Computed values

crystal & symmetry & case & theory & result & experiment \\
\hline
tetragonal LaC2 & I4/mmm & - & DFT (PBEsol) & near-Fermi-level density of states (DOS, window half-width ≈ 0.2 eV) 0.330 states/eV per atom; avg. Fermi velocity v$_F$ 7.377 10⁵ m/s & - \\
cubic GaB$_3$P$_4$ & P$\bar{4}$3m & - & DFT (PBEsol) & crystal density 3.476 g cm⁻³; mean NN distance 2.042 Å; lattice parameter along the a axis 4.762 Å; average distance between B and its 4 nearest neighbours 2.017 Å; average distance between Ga and its 4 nearest neighbours 2.211 Å & - \\
cubic Y$_4$P$_3$S & Pm$\bar{3}$m & - & DFT (PBEsol) & longitudinal sound speed in the polycrystalline material 6.279 km/s; polycrystalline transverse sound velocity 3.744 km/s; Debye characteristic temperature from elastic data 443.3 K & - \\
cubic BAs & F-43m & +0.8% biaxial strain in the (111) plane & GW (G0W0@PBE) & calculated band gap 1.73 eV & unstrained BAs (F-43m): band gap = 1.8 eV (approximate value) \\